Calculated properties

## α-quartz silicon(IV) oxide, Mg(Si), C2-symmetric defect with net charge -2
r²SCAN results
average Mg–O bond length over 4 bonds to the defect Mg: 1.888 Å
total spin magnetic moment: 0 Bohr magnetons

## InGaZnO4 (space group P2/m), Mg on Zn's site, Ga and Zn ordered in rows, charge 0, Cs symmetry
RPBE at r2SCAN's lattice results
average Mg–O bond length over 4 bonds to the defect Mg: 1.967 Å